First-principles data

InAlO in Pm | DFT (r2SCAN) | formation energy: -1.76 eV/atom
HfNbNi2 in R-3m | DFT (r2SCAN) | net magnetic moment: 0.00 μB/atom
YVI5 in C2/m | r2SCAN+U+rVV10 (remark: the magnetic order is undecided) | largest atomic moment: 2.72 μB | magnetisation: 0.00 T | lead of parallel spins over the best other order: 0.0 meV per magnetic atom
Pt2ScInTe5 in R-3m | r2SCAN+rVV10 | volume: 26.6 Å³/atom
TaNbIr8 in Amm2 | DFT (r2SCAN) | formation energy: -0.55 eV/atom
YCoMnO5 in Pbam | r2SCAN+U | formation energy: -2.30 eV/atom
FeGa2Sn in P-1 | DFT (r2SCAN) | volume: 20.0 Å³/atom
Zr3Ti2Fe2Pd4Sn5 in P42/nmc | DFT (PBEsol) | largest atomic moment: 1.16 μB | magnetisation: 0.00 T | size of the spin polarisation at Fermi level: 0.00 % | lead of parallel spins over the best other order: -12 meV per magnetic atom
Fe2SeS2 in R-3m | r2SCAN+rVV10 | density: 4.58 g/cm³ | energy above competing phases: 111 meV/atom | cohesive energy: 4.13 eV/atom
BaRu2O5 in Cmmm | DFT (r2SCAN) | volume: 12.4 Å³/atom
LiV(PO4)F in P-1 | r2SCAN+U | shear modulus: 55 GPa | Young's modulus: 136 GPa
α-SnWO4 | HSEsol | formation energy: -1.89 eV/atom; vs expt.: SnWO4 (phase not stated): formation enthalpy = -1163 kJ/mol, or -2.009 eV/atom (298 K)